Formula	Symmetry	Case	Functional	Remark	Result
reaction of Si(OH)3-OH with H3PO4 in water that breaks the Si-O bond	-	microsolvated by 2 extra waters, 1 mol/L etchant, associative route	PBE0-D3(BJ)/SMD//B3LYP-D4	this method missed its lab check	Gibbs free energy of the reactant complex relative to the separated reactants at 25 °C 8.5 kJ mol⁻¹; ΔG_TS1 relative to the sum of the isolated reactants (Si–O bond making, T = 25 °C) 43.3 kJ mol⁻¹; G_rel of the 1st intermediate (adduct, T = 25 °C, referenced to separated reactants) 39.1 kJ mol⁻¹; free energy of the hydrogen-transfer transition state TS2 with respect to the isolated reactants at 25 °C 50.3 kJ mol⁻¹; free energy of intermediate 2 (an adduct) with respect to the isolated reactants at 25 °C 40.7 kJ mol⁻¹; Gibbs free energy change from the isolated reactants to transition state 3 (silicon–oxygen bond scission) at 25 °C 42.6 kJ mol⁻¹
α-quartz GeO2	P3121, trigonal	Ni_i, in the lowest-lying minimum on its diffusion path	r²SCAN	a rival form or path lies close; not checked against measurements	relaxation volume in charge state +2 with the Fermi level at the valence band maximum 4.8 Å3; defect relaxation volume in charge state +2 at E_F = E_CBM 18.2 Å3
near-interface N dangling bond back-bonded to two Si for Si3N4 on polar Al0.25Ga0.75N faces	-	1.8 Å from the N-face Al0.25Ga0.75N (000-1) interface (interface 2) into the amorphous Si3N4	r²SCAN	one site in one model; shallow levels aren't counted	equilibrium charge state with E_F = E_VBM of Al0.25Ga0.75N 0.00 e; stable charge q at the Al0.25Ga0.75N conduction-band edge Fermi level position -1 e
conversion of surface-bound H2O2 to surface-bound OOH and one H adatom on Mo(110) with acac preadsorbed at an areal density of 2.3 nm⁻²	-	1.75 nm² cell, acac: acetylacetonate	RPBE//rev-vdW-DF2	the layer has a lower arrangement that the search missed; only an estimate, as no saddle converged; a reactant or product has no intact minimum; the clean surface's cell may differ in width; the clean surface's value is doubtful	transition-state energy relative to that on the clean surface, both referenced to the gas phase 0.71 eV